Relaxed structures from a DFT study of Nb on Si's site at the Si core of the basal 90° Shockley partial in SiC (P63mc)

They can include metastable forms and reference structures, such as a clean host or a free molecule. Learned potentials proposed many of the starting structures, and made any amorphous part.

The defect in the dipole's cell (C448NbSi447, net moment 1 μB), relaxed in r2SCAN:
896
Lattice="19.5527 -20.1928 -1.5565 17.7566 20.1928 1.5522 0 0 12.3107" pbc="T T T"
Si 8.975 -2.386 -0.185
C 8.891 -5.505 -0.063
C 17.581 -17.966 -0.013
Si 19.372 -17.342 -0.009
C 19.455 -15.449 -0.01
Si 15.938 -14.798 -0.011
Si 21.243 -14.822 -0.012
C 15.969 -12.907 -0.011
C 21.283 -12.919 -0.013
Si 14.204 -12.278 -0.012
Si 19.511 -12.288 -0.012
Si 24.853 -12.306 -0.021
C 14.204 -10.404 -0.013
C 19.52 -10.395 -0.012
C 24.867 -10.392 -0.016
Si 12.428 -9.793 -0.014
Si 17.741 -9.766 -0.011
Si 23.084 -9.752 -0.013
Si 28.435 -9.757 -0.018
C 12.411 -7.918 -0.019
C 17.72 -7.873 -0.01
C 23.077 -7.84 -0.01
C 28.447 -7.823 -0.011
Si 8.884 -7.354 -0.035
Si 14.17 -7.284 -0.012
Si 19.488 -7.24 -0.01
Si 24.859 -7.192 -0.009
Si 30.249 -7.217 -0.011
C 14.129 -5.407 -0.009
C 19.433 -5.35 -0.008
C 24.826 -5.278 -0.005
C 30.288 -5.315 -0.008
Si 10.645 -4.888 -0.02
Si 5.413 -4.812 -0.022
Si 15.872 -4.749 -0.007
Si 21.197 -4.703 -0.009
Si 32.107 -4.699 -0.006
Si 26.608 -4.602 0.049
C 10.653 -3.056 -0.009
C 5.496 -2.925 -0.019
C 15.77 -2.858 0
C 21.078 -2.807 -0.01
C 32.222 -2.796 0.002
Si 13.986 -2.255 0.003
Si 3.796 -2.237 0.01
Si 19.258 -2.196 -0.005
Si 24.608 -2.098 0.029
Si 30.447 -2.133 -0.026
C 13.781 -0.367 0.027
C 19.045 -0.311 -0.002
C 36.019 -0.304 -0.005
C 4.059 -0.344 0.071
Si 5.935 0.245 0.122
Si 11.988 0.229 0.07
C 26.491 -2.674 0.231
Si 27.143 0.549 0.376
Si 9.405 0.205 1.201
C 8.075 -3.028 1.362
Si 25.056 0.54 1.41
C 8.966 2.096 1.412
C 20.234 -17.979 1.533
C 22.12 -15.464 1.529
C 16.806 -15.434 1.527
Si 18.584 -14.809 1.527
Si 23.92 -14.848 1.521
C 13.325 -12.885 1.528
C 18.623 -12.912 1.527
C 23.954 -12.936 1.52
Si 16.855 -12.283 1.526
Si 22.178 -12.293 1.525
C 11.549 -10.413 1.526
C 16.859 -10.399 1.526
C 22.191 -10.392 1.526
C 27.541 -10.405 1.521
Si 9.773 -9.809 1.524
Si 15.083 -9.778 1.527
Si 20.408 -9.761 1.528
Si 25.761 -9.75 1.524
C 9.765 -7.944 1.511
C 15.062 -7.895 1.526
C 20.391 -7.861 1.529
C 25.764 -7.826 1.528
Si 11.529 -7.326 1.526
Si 16.823 -7.257 1.529
Si 22.166 -7.223 1.529
Si 27.552 -7.184 1.534
C 6.26 -5.456 1.515
C 11.509 -5.465 1.529
C 16.77 -5.372 1.531
C 22.115 -5.328 1.531
C 27.561 -5.263 1.547
Si 8.032 -4.877 1.457
Si 13.241 -4.788 1.529
Si 18.523 -4.726 1.532
Si 23.886 -4.668 1.535
Si 29.395 -4.66 1.53
C 2.897 -2.871 1.541
C 13.166 -2.897 1.541
C 18.406 -2.832 1.534
C 23.748 -2.774 1.547
C 29.465 -2.76 1.527
Si 6.377 -2.357 1.526
Si 11.395 -2.311 1.525
Si 16.605 -2.216 1.541
Si 21.919 -2.17 1.54
Si 33.149 -2.178 1.536
C 21.672 -0.289 1.537
C 33.371 -0.284 1.504
Si 19.878 0.331 1.544
Si 35.17 0.335 1.526
Si 29.928 0.387 1.523
C 14.377 2.178 1.55
C 19.715 2.223 1.544
Si 5.183 2.799 1.544
Si 10.75 2.758 1.515
Si 16.148 2.822 1.546
Si 21.457 2.87 1.543
Si 31.857 2.889 1.544
C 5.249 4.7 1.535
C 10.686 4.66 1.53
C 16.064 4.712 1.542
C 21.39 4.754 1.547
C 31.919 4.776 1.543
Si 7.056 5.31 1.508
Si 12.467 5.316 1.539
Si 17.834 5.356 1.543
Si 28.423 5.455 1.548
C 7.078 7.233 1.526
C 12.443 7.226 1.54
C 17.797 7.251 1.543
C 23.115 7.287 1.549
C 28.424 7.32 1.543
Si 10.654 7.855 1.537
Si 16.013 7.869 1.543
Si 21.339 7.89 1.545
Si 26.649 7.915 1.549
C 10.659 9.773 1.541
C 16.009 9.763 1.543
C 21.329 9.767 1.543
C 26.644 9.776 1.539
Si 14.232 10.399 1.543
Si 19.559 10.397 1.543
Si 24.868 10.384 1.54
C 14.258 12.305 1.546
C 19.575 12.287 1.544
C 24.867 12.251 1.535
Si 16.046 12.928 1.546
Si 21.35 12.899 1.542
C 16.106 14.822 1.549
C 21.394 14.781 1.543
Si 17.901 15.449 1.549
C 11.154 -0.421 1.591
C 1.351 -0.316 1.551
C 16.385 -0.331 1.559
Si 3.156 0.304 1.567
Si 14.565 0.285 1.583
C 3.355 2.196 1.551
C 30.081 2.282 1.558
C 24.901 2.393 1.552
Si 26.655 2.997 1.607
C 26.659 4.85 1.576
Si 23.14 5.41 1.554
C 18.018 17.345 1.556
Si 16.272 17.993 1.554
Si 27.666 -2.078 1.653
C 28.151 -0.229 1.738
C 6.748 -0.522 1.758
C 8.279 -0.526 2.472
Si 8.81 -2.357 2.905
Si 8.884 -7.341 3.045
C 8.88 -5.48 3.02
Si 10.619 -4.832 3.049
Si 24.674 -2.116 3.049
C 30.823 -0.252 3.016
C 24.398 -0.234 3.006
Si 7.941 2.72 2.971
C 7.954 4.644 3.025
C 17.576 -17.965 3.066
Si 19.368 -17.341 3.069
C 19.453 -15.448 3.067
Si 15.948 -14.784 3.067
Si 21.241 -14.821 3.066
C 15.976 -12.899 3.067
C 21.282 -12.919 3.064
Si 14.207 -12.28 3.068
Si 19.51 -12.288 3.066
Si 24.855 -12.309 3.057
C 14.206 -10.407 3.067
C 19.52 -10.395 3.067
C 24.868 -10.396 3.063
Si 12.431 -9.797 3.065
Si 17.74 -9.768 3.067
Si 23.085 -9.753 3.065
Si 28.435 -9.759 3.063
C 12.418 -7.928 3.059
C 17.718 -7.875 3.068
C 23.077 -7.841 3.067
C 28.446 -7.83 3.072
Si 14.172 -7.285 3.063
Si 19.487 -7.242 3.068
Si 24.86 -7.194 3.067
Si 30.241 -7.208 3.074
C 14.131 -5.408 3.064
C 19.431 -5.352 3.071
C 24.832 -5.282 3.068
C 30.271 -5.292 3.083
Si 5.414 -4.818 3.064
Si 15.871 -4.747 3.07
Si 21.194 -4.706 3.071
Si 32.099 -4.701 3.074
Si 26.625 -4.616 3.08
C 5.502 -2.94 3.072
C 10.576 -2.937 3.056
C 15.766 -2.854 3.077
C 21.066 -2.815 3.074
C 32.197 -2.806 3.078
C 26.572 -2.687 3.104
Si 3.792 -2.247 3.08
Si 13.976 -2.248 3.085
Si 19.252 -2.198 3.076
Si 30.426 -2.115 3.069
C 13.694 -0.366 3.14
C 3.977 -0.348 3.11
C 19.034 -0.314 3.075
C 36.01 -0.302 3.076
Si 5.769 0.242 3.146
Si 0.51 0.322 3.094
Si 17.237 0.312 3.087
Si 22.541 0.363 3.052
Si 32.568 0.358 3.052
C 6.069 2.133 3.067
C 11.659 2.12 3.086
C 17.063 2.205 3.083
C 22.346 2.25 3.083
C 32.71 2.253 3.077
Si 2.489 2.832 3.092
Si 13.449 2.782 3.089
Si 18.817 2.845 3.08
Si 24.063 2.934 3.103
Si 34.486 2.869 3.077
Si 29.275 2.996 3.093
C 13.374 4.681 3.08
C 18.736 4.732 3.081
C 24.025 4.805 3.102
C 29.298 4.848 3.083
Si 9.758 5.28 3.064
Si 15.154 5.335 3.082
Si 20.495 5.376 3.084
Si 25.778 5.448 3.109
Si 31.069 5.433 3.082
C 9.758 7.209 3.074
C 15.122 7.238 3.081
C 20.461 7.264 3.083
C 25.767 7.313 3.092
Si 7.978 7.866 3.068
Si 13.334 7.859 3.081
Si 18.682 7.879 3.082
Si 23.992 7.906 3.087
Si 29.309 7.916 3.082
C 13.335 9.764 3.083
C 18.673 9.765 3.082
C 23.984 9.772 3.08
Si 11.557 10.414 3.083
Si 16.901 10.398 3.082
Si 22.212 10.392 3.081
C 11.578 12.333 3.089
C 16.924 12.296 3.084
C 22.219 12.271 3.08
Si 13.376 12.945 3.086
Si 18.704 12.918 3.084
Si 23.993 12.869 3.073
C 13.429 14.843 3.09
C 18.761 14.807 3.087
Si 20.546 15.428 3.084
Si 15.237 15.464 3.09
C 15.354 17.362 3.095
Si 18.921 17.979 3.095
Si 11.817 0.219 3.187
C 27.522 2.382 3.152
Si 27.874 0.572 3.447
Si 8.34 0.214 4.293
C 8.061 -3.007 4.496
Si 29.972 0.536 4.474
C 8.795 2.083 4.502
C 20.233 -17.977 4.607
Si 22.039 -17.358 4.61
C 22.119 -15.462 4.603
C 16.804 -15.436 4.606
Si 18.583 -14.81 4.607
Si 23.919 -14.847 4.596
C 13.321 -12.892 4.607
C 18.622 -12.913 4.606
C 23.954 -12.935 4.596
Si 16.856 -12.283 4.607
Si 22.178 -12.293 4.602
C 11.549 -10.413 4.604
C 16.859 -10.399 4.607
C 22.191 -10.392 4.604
C 27.54 -10.408 4.598
Si 9.773 -9.809 4.599
Si 15.083 -9.777 4.605
Si 20.409 -9.76 4.605
Si 25.761 -9.751 4.602
C 9.766 -7.946 4.584
C 15.061 -7.893 4.604
C 20.392 -7.859 4.607
C 25.763 -7.826 4.607
Si 11.528 -7.324 4.589
Si 16.822 -7.257 4.606
Si 22.169 -7.22 4.607
Si 27.549 -7.179 4.611
C 6.261 -5.462 4.597
C 11.507 -5.459 4.582
C 16.768 -5.372 4.609
C 22.123 -5.323 4.608
C 27.54 -5.247 4.623
Si 8.023 -4.868 4.556
Si 13.247 -4.799 4.603
Si 18.521 -4.726 4.61
Si 23.901 -4.665 4.606
Si 29.346 -4.607 4.607
C 2.902 -2.865 4.621
C 13.18 -2.919 4.613
C 18.401 -2.834 4.613
C 23.8 -2.763 4.599
C 29.346 -2.633 4.603
Si 11.415 -2.365 4.626
Si 6.381 -2.298 4.608
Si 16.604 -2.217 4.617
Si 21.939 -2.171 4.603
Si 33.141 -2.178 4.608
C 1.367 -0.316 4.641
C 16.397 -0.331 4.624
C 21.682 -0.291 4.581
C 33.367 -0.284 4.607
Si 14.589 0.287 4.64
Si 19.881 0.329 4.603
Si 35.165 0.336 4.617
Si 25.112 0.392 4.601
C 3.37 2.19 4.634
C 14.392 2.18 4.623
C 19.712 2.222 4.617
C 24.952 2.289 4.634
C 30.139 2.387 4.623
Si 10.681 2.685 4.598
Si 5.203 2.784 4.627
Si 16.155 2.825 4.621
Si 21.455 2.868 4.618
Si 31.891 2.933 4.619
C 10.653 4.62 4.609
C 5.256 4.69 4.615
C 16.068 4.714 4.62
C 21.388 4.753 4.622
C 31.939 4.806 4.619
Si 7.063 5.296 4.587
Si 12.45 5.295 4.616
Si 17.836 5.357 4.62
Si 23.135 5.42 4.628
Si 28.423 5.445 4.632
C 7.08 7.225 4.603
C 12.435 7.215 4.617
C 17.798 7.252 4.621
C 23.112 7.293 4.625
C 28.425 7.314 4.624
Si 10.652 7.854 4.614
Si 16.014 7.869 4.62
Si 21.338 7.892 4.622
Si 26.65 7.914 4.627
C 10.659 9.771 4.618
C 16.01 9.764 4.62
C 21.328 9.768 4.62
C 26.644 9.774 4.616
Si 14.233 10.401 4.621
Si 19.558 10.397 4.621
Si 24.869 10.385 4.617
C 14.259 12.307 4.623
C 19.575 12.286 4.622
C 24.869 12.255 4.612
Si 16.048 12.928 4.623
Si 21.35 12.898 4.62
C 16.107 14.822 4.626
C 21.394 14.779 4.621
Si 17.902 15.45 4.627
C 18.018 17.349 4.634
Si 16.27 17.993 4.632
Si 27.383 -2.058 4.673
C 6.596 -0.402 4.687
Si 3.184 0.299 4.667
Si 26.663 2.977 4.678
C 26.658 4.836 4.651
C 11.023 -0.535 4.835
C 26.889 -0.226 4.799
C 9.482 -0.554 5.513
Si 8.975 -2.386 5.971
C 17.581 -17.966 6.142
Si 19.372 -17.342 6.146
C 19.455 -15.449 6.145
Si 15.937 -14.798 6.145
Si 21.243 -14.823 6.144
C 15.969 -12.907 6.144
C 21.284 -12.92 6.142
Si 14.204 -12.278 6.145
Si 19.511 -12.288 6.143
Si 24.853 -12.307 6.135
C 14.204 -10.404 6.143
C 19.52 -10.396 6.144
C 24.866 -10.395 6.14
Si 12.428 -9.793 6.142
Si 17.741 -9.767 6.144
Si 23.084 -9.753 6.143
Si 28.435 -9.761 6.138
C 12.411 -7.919 6.137
C 17.719 -7.874 6.145
C 23.076 -7.842 6.145
C 28.447 -7.833 6.144
Si 8.884 -7.354 6.12
Si 14.17 -7.284 6.143
Si 19.488 -7.241 6.146
Si 24.859 -7.194 6.146
Si 30.242 -7.21 6.136
C 8.891 -5.505 6.092
C 14.128 -5.407 6.146
C 19.432 -5.351 6.147
C 30.27 -5.293 6.131
Si 10.645 -4.888 6.136
Si 5.413 -4.812 6.134
Si 15.872 -4.749 6.149
Si 21.195 -4.705 6.145
Si 32.093 -4.694 6.141
C 10.653 -3.056 6.146
C 5.496 -2.926 6.136
C 21.071 -2.81 6.141
C 32.179 -2.788 6.136
Si 19.254 -2.197 6.148
Si 30.39 -2.113 6.124
C 24.226 -0.256 6.104
C 36.019 -0.304 6.149
C 30.647 -0.221 6.081
Si 22.48 0.354 6.129
Si 32.502 0.368 6.125
C 11.685 2.121 6.141
Si 7.952 2.724 6.09
C 7.957 4.647 6.125
Si 9.758 5.283 6.144
Si 7.978 7.864 6.146
C 24.829 -5.281 6.151
Si 26.623 -4.617 6.178
C 15.769 -2.858 6.156
C 26.565 -2.686 6.221
Si 13.985 -2.255 6.159
Si 3.797 -2.237 6.166
Si 24.634 -2.112 6.164
C 13.78 -0.367 6.183
C 4.059 -0.344 6.226
C 19.044 -0.312 6.152
Si 11.988 0.229 6.226
Si 0.505 0.323 6.167
Si 17.232 0.311 6.165
C 6.1 2.142 6.183
C 17.061 2.204 6.162
C 22.338 2.249 6.152
C 32.699 2.254 6.156
C 27.508 2.358 6.23
Si 13.461 2.794 6.153
Si 18.817 2.842 6.158
Si 24.058 2.938 6.156
Si 29.265 2.943 6.178
Si 34.482 2.866 6.159
C 13.379 4.688 6.155
C 18.736 4.73 6.159
C 24.022 4.807 6.159
C 29.291 4.816 6.17
Si 15.157 5.338 6.156
Si 20.495 5.375 6.16
Si 25.778 5.444 6.183
Si 31.061 5.421 6.161
C 9.758 7.21 6.151
C 15.123 7.239 6.158
C 20.461 7.264 6.161
C 25.767 7.311 6.168
Si 13.334 7.858 6.155
Si 18.682 7.879 6.16
Si 23.992 7.905 6.163
Si 29.309 7.917 6.161
C 13.336 9.762 6.157
C 18.674 9.765 6.16
C 23.984 9.771 6.157
Si 11.558 10.412 6.157
Si 16.901 10.397 6.16
Si 22.212 10.391 6.158
C 11.58 12.329 6.161
C 16.925 12.295 6.161
C 22.22 12.27 6.158
Si 13.376 12.944 6.163
Si 18.705 12.918 6.161
Si 23.993 12.866 6.153
C 13.428 14.843 6.165
C 18.763 14.808 6.163
Si 20.547 15.43 6.163
Si 15.236 15.464 6.165
C 15.348 17.362 6.168
Si 18.926 17.98 6.174
Si 5.935 0.245 6.278
Si 27.162 0.544 6.528
Si 9.405 0.205 7.356
C 8.075 -3.028 7.518
Si 8.032 -4.877 7.612
Si 25.065 0.542 7.562
C 8.966 2.096 7.568
C 20.234 -17.979 7.688
C 22.12 -15.464 7.684
C 16.805 -15.435 7.683
Si 18.583 -14.809 7.683
Si 23.92 -14.849 7.677
C 13.324 -12.888 7.684
C 18.622 -12.913 7.682
C 23.954 -12.936 7.676
Si 16.855 -12.284 7.682
Si 22.178 -12.294 7.68
C 11.549 -10.413 7.682
C 16.859 -10.4 7.682
C 22.191 -10.392 7.682
C 27.541 -10.405 7.677
Si 9.773 -9.809 7.679
Si 15.083 -9.779 7.682
Si 20.408 -9.761 7.683
Si 25.761 -9.751 7.679
C 9.765 -7.944 7.667
C 15.062 -7.895 7.681
C 20.39 -7.861 7.684
C 25.764 -7.828 7.684
Si 11.529 -7.326 7.681
Si 16.823 -7.258 7.684
Si 22.166 -7.224 7.684
Si 27.553 -7.188 7.686
C 6.26 -5.456 7.671
C 11.509 -5.465 7.684
C 16.77 -5.372 7.687
C 22.114 -5.329 7.685
C 27.563 -5.27 7.694
Si 13.241 -4.788 7.685
Si 18.523 -4.726 7.687
Si 23.885 -4.67 7.686
Si 29.396 -4.663 7.686
C 2.897 -2.871 7.696
C 13.166 -2.897 7.697
C 18.406 -2.833 7.689
C 23.747 -2.776 7.679
C 29.471 -2.765 7.689
Si 6.377 -2.357 7.681
Si 11.395 -2.311 7.681
Si 16.604 -2.217 7.697
Si 21.919 -2.171 7.681
Si 33.15 -2.179 7.671
Si 27.67 -2.087 7.712
C 11.154 -0.421 7.747
C 1.351 -0.316 7.706
C 16.384 -0.331 7.713
C 21.675 -0.29 7.681
C 33.368 -0.283 7.656
Si 3.156 0.304 7.723
Si 14.565 0.284 7.738
Si 19.88 0.331 7.693
Si 35.168 0.336 7.679
Si 29.927 0.386 7.683
C 3.355 2.196 7.706
C 14.377 2.178 7.705
C 19.715 2.223 7.696
C 30.081 2.281 7.716
C 24.901 2.393 7.709
Si 5.183 2.799 7.699
Si 10.75 2.758 7.67
Si 16.148 2.822 7.701
Si 21.458 2.869 7.694
Si 31.856 2.889 7.701
C 5.249 4.7 7.69
C 10.686 4.66 7.686
C 16.064 4.712 7.697
C 21.39 4.753 7.699
C 26.66 4.847 7.731
C 31.919 4.775 7.699
Si 7.056 5.31 7.663
Si 12.468 5.315 7.694
Si 17.834 5.356 7.698
Si 23.14 5.41 7.705
Si 28.423 5.454 7.706
C 7.078 7.232 7.681
C 12.443 7.225 7.695
C 17.797 7.251 7.698
C 23.115 7.287 7.702
C 28.424 7.319 7.699
Si 10.655 7.853 7.692
Si 16.013 7.869 7.698
Si 21.339 7.89 7.699
Si 26.65 7.915 7.704
C 10.659 9.769 7.695
C 16.009 9.763 7.698
C 21.329 9.767 7.698
C 26.644 9.776 7.694
Si 14.233 10.399 7.697
Si 19.559 10.397 7.698
Si 24.868 10.383 7.695
C 14.259 12.304 7.699
C 19.576 12.287 7.699
C 24.867 12.251 7.69
Si 16.047 12.927 7.7
Si 21.351 12.899 7.697
C 16.108 14.821 7.701
C 21.395 14.781 7.698
Si 17.902 15.449 7.703
C 18.02 17.345 7.708
Si 16.274 17.993 7.703
Si 26.655 2.992 7.761
C 6.748 -0.522 7.913
C 28.153 -0.239 7.886
C 8.279 -0.527 8.627
C 26.495 -2.704 9.088
Si 8.81 -2.357 9.061
Si 7.941 2.72 9.127
C 17.577 -17.966 9.221
Si 19.368 -17.341 9.225
C 19.452 -15.448 9.222
Si 15.946 -14.787 9.223
Si 21.241 -14.821 9.221
C 15.975 -12.901 9.222
C 21.282 -12.919 9.219
Si 14.207 -12.281 9.224
Si 19.51 -12.288 9.221
Si 24.855 -12.308 9.213
C 14.206 -10.407 9.222
C 19.52 -10.396 9.222
C 24.868 -10.394 9.219
Si 12.431 -9.797 9.22
Si 17.741 -9.768 9.222
Si 23.084 -9.754 9.221
Si 28.435 -9.757 9.22
C 12.418 -7.929 9.215
C 17.719 -7.875 9.223
C 23.076 -7.843 9.223
C 28.447 -7.824 9.228
Si 8.884 -7.341 9.201
Si 14.172 -7.285 9.218
Si 19.487 -7.241 9.223
Si 24.857 -7.197 9.222
Si 30.25 -7.219 9.222
C 8.88 -5.48 9.175
C 14.132 -5.408 9.219
C 19.432 -5.351 9.226
C 24.824 -5.289 9.224
C 30.292 -5.318 9.221
Si 5.413 -4.818 9.22
Si 10.619 -4.832 9.204
Si 15.872 -4.747 9.226
Si 21.195 -4.705 9.225
Si 32.115 -4.707 9.22
Si 26.606 -4.618 9.203
C 5.501 -2.94 9.228
C 10.576 -2.937 9.211
C 15.767 -2.854 9.233
C 21.072 -2.813 9.225
C 32.244 -2.814 9.211
Si 3.791 -2.247 9.235
Si 13.977 -2.248 9.24
Si 19.255 -2.197 9.229
Si 24.647 -2.106 9.18
Si 30.487 -2.139 9.217
C 19.036 -0.313 9.227
C 30.821 -0.262 9.174
C 36.009 -0.303 9.23
C 24.377 -0.225 9.153
Si 0.51 0.321 9.248
Si 17.238 0.312 9.241
Si 22.531 0.367 9.2
Si 32.566 0.355 9.209
C 6.069 2.133 9.222
C 11.659 2.12 9.241
C 17.063 2.205 9.237
C 32.71 2.25 9.233
C 22.339 2.253 9.235
Si 2.489 2.832 9.248
Si 13.449 2.782 9.245
Si 18.817 2.845 9.234
Si 34.485 2.868 9.232
C 7.954 4.644 9.181
C 13.375 4.681 9.235
C 18.736 4.732 9.236
C 29.296 4.842 9.24
Si 9.758 5.28 9.22
Si 15.155 5.335 9.237
Si 20.495 5.377 9.237
Si 31.067 5.43 9.238
C 9.758 7.209 9.229
C 15.122 7.237 9.237
C 20.461 7.265 9.238
C 25.767 7.312 9.247
Si 7.978 7.865 9.224
Si 13.334 7.858 9.236
Si 18.682 7.879 9.237
Si 23.992 7.905 9.241
Si 29.309 7.915 9.238
C 13.335 9.763 9.237
C 18.673 9.765 9.237
C 23.984 9.771 9.235
Si 11.558 10.413 9.233
Si 16.901 10.398 9.237
Si 22.212 10.391 9.236
C 11.578 12.332 9.233
C 16.924 12.296 9.239
C 22.219 12.271 9.235
Si 13.376 12.944 9.235
Si 18.704 12.918 9.239
Si 23.993 12.868 9.229
C 13.429 14.843 9.232
C 18.761 14.807 9.241
Si 20.546 15.428 9.239
Si 15.237 15.464 9.238
C 15.355 17.362 9.236
Si 18.921 17.979 9.249
C 13.695 -0.366 9.295
C 3.977 -0.348 9.265
Si 5.768 0.242 9.301
Si 11.818 0.219 9.342
C 27.519 2.371 9.306
Si 24.052 2.945 9.254
Si 29.271 2.987 9.252
C 24.021 4.812 9.254
Si 25.777 5.446 9.264
Si 27.854 0.547 9.616
Si 8.34 0.214 10.448
Si 29.957 0.507 10.636
C 9.766 -7.946 10.739
Si 11.528 -7.324 10.745
C 11.508 -5.46 10.737
Si 8.023 -4.868 10.711
C 8.06 -3.007 10.651
C 29.579 -2.748 10.749
C 21.677 -0.287 10.736
C 8.795 2.083 10.658
Si 7.063 5.297 10.743
C 20.233 -17.978 10.762
Si 22.039 -17.358 10.766
C 22.12 -15.462 10.758
C 16.803 -15.437 10.761
Si 18.583 -14.81 10.762
Si 23.919 -14.847 10.752
C 13.321 -12.893 10.762
C 18.622 -12.914 10.761
C 23.954 -12.935 10.752
Si 16.855 -12.283 10.762
Si 22.178 -12.293 10.757
C 11.549 -10.413 10.759
C 16.859 -10.399 10.762
C 22.191 -10.392 10.76
C 27.54 -10.406 10.754
Si 9.773 -9.81 10.754
Si 15.083 -9.777 10.76
Si 20.409 -9.76 10.761
Si 25.764 -9.747 10.758
C 15.061 -7.893 10.759
C 20.392 -7.858 10.762
C 25.767 -7.817 10.762
Si 16.822 -7.257 10.762
Si 22.169 -7.219 10.762
Si 27.553 -7.161 10.767
C 6.26 -5.462 10.752
C 16.769 -5.372 10.764
C 22.123 -5.321 10.763
C 27.554 -5.187 10.776
Si 13.247 -4.799 10.759
Si 18.523 -4.726 10.765
Si 23.901 -4.662 10.761
Si 29.424 -4.637 10.76
C 2.899 -2.865 10.776
C 13.181 -2.919 10.768
C 18.405 -2.833 10.768
C 23.805 -2.758 10.754
Si 11.415 -2.365 10.781
Si 6.38 -2.298 10.764
Si 16.606 -2.217 10.772
Si 21.938 -2.167 10.758
Si 33.156 -2.182 10.763
Nb 27.48 -2.133 10.817
C 6.596 -0.402 10.843
C 1.366 -0.316 10.796
C 16.399 -0.331 10.779
C 33.37 -0.288 10.762
Si 3.184 0.299 10.822
Si 14.59 0.287 10.795
Si 19.878 0.331 10.757
Si 35.166 0.335 10.772
Si 25.049 0.428 10.76
C 3.369 2.19 10.79
C 14.393 2.18 10.778
C 19.71 2.223 10.772
C 24.924 2.315 10.788
C 30.133 2.369 10.779
Si 10.681 2.685 10.754
Si 5.203 2.784 10.783
Si 16.156 2.825 10.776
Si 21.45 2.87 10.773
Si 31.885 2.925 10.774
Si 26.654 2.968 10.833
C 10.653 4.62 10.765
C 5.256 4.69 10.77
C 16.069 4.714 10.775
C 21.387 4.755 10.777
C 26.656 4.832 10.805
C 31.937 4.8 10.775
Si 12.45 5.296 10.771
Si 17.837 5.357 10.775
Si 23.134 5.422 10.783
Si 28.421 5.442 10.787
C 7.08 7.225 10.759
C 12.435 7.215 10.773
C 17.799 7.252 10.776
C 23.112 7.295 10.78
C 28.424 7.312 10.779
Si 10.652 7.855 10.769
Si 16.014 7.869 10.775
Si 21.337 7.893 10.777
Si 26.65 7.914 10.782
C 10.659 9.773 10.772
C 16.009 9.764 10.775
C 21.328 9.769 10.775
C 26.644 9.774 10.772
Si 14.233 10.401 10.775
Si 19.558 10.397 10.776
Si 24.869 10.385 10.773
C 14.258 12.308 10.776
C 19.574 12.287 10.777
C 24.868 12.255 10.767
Si 16.047 12.928 10.777
Si 21.349 12.898 10.775
C 16.106 14.823 10.778
C 21.393 14.779 10.776
Si 17.901 15.451 10.78
C 18.017 17.349 10.786
Si 16.269 17.993 10.782
C 11.023 -0.535 10.991
C 26.781 -0.15 10.958
C 9.482 -0.554 11.668
C 30.655 -0.234 12.24
Si 7.952 2.724 12.245
C 24.198 -0.248 12.27
Si 0.505 0.323 12.323
Si 17.233 0.312 12.322
Si 22.462 0.359 12.292
Si 32.505 0.364 12.281
C 6.1 2.142 12.338
C 11.686 2.121 12.297
C 17.061 2.204 12.318
C 22.329 2.253 12.311
C 32.699 2.25 12.311
Si 13.461 2.795 12.308
Si 18.817 2.843 12.315
Si 24.047 2.948 12.314
Si 29.263 2.941 12.332
Si 34.481 2.865 12.314
C 7.957 4.647 12.28
C 13.38 4.688 12.311
C 18.736 4.73 12.315
C 24.018 4.813 12.318
C 29.29 4.815 12.324
Si 9.758 5.284 12.299
Si 15.158 5.338 12.312
Si 20.496 5.375 12.317
Si 25.777 5.444 12.337
Si 31.06 5.42 12.315
C 9.758 7.212 12.307
C 15.123 7.239 12.313
C 20.461 7.264 12.317
C 25.767 7.311 12.323
Si 7.978 7.865 12.301
Si 13.335 7.858 12.311
Si 18.682 7.879 12.315
Si 23.992 7.905 12.319
Si 29.309 7.917 12.315
C 13.337 9.762 12.312
C 18.673 9.765 12.315
C 23.984 9.771 12.313
Si 11.56 10.411 12.313
Si 16.9 10.398 12.315
Si 22.212 10.391 12.314
C 11.582 12.325 12.317
C 16.923 12.297 12.316
C 22.219 12.27 12.313
Si 13.377 12.943 12.318
Si 18.704 12.918 12.316
Si 23.993 12.866 12.308
C 13.433 14.842 12.321
C 18.761 14.809 12.319
Si 20.546 15.43 12.318
Si 15.239 15.463 12.32
C 15.359 17.361 12.324
Si 18.923 17.98 12.33
C 27.505 2.361 12.389
